DFT results

compound	system	method	remark	energy relative to bulk rutile (P42/mnm) and free NH<sub>3</sub> and H<sub>2</sub>O at 0 K [meV per cation]
a free-standing (101) film of 6 cation layers cut from rutile (P42/mnm) TiO2	2×1 cell, with 1 × (3 O replaced by 2 N) on each face per 50 Å² cell	PBEsol on r2SCAN+rVV10 geometries	not checked against measurements; these methods wrongly put other TiO2 phases below rutile	514.2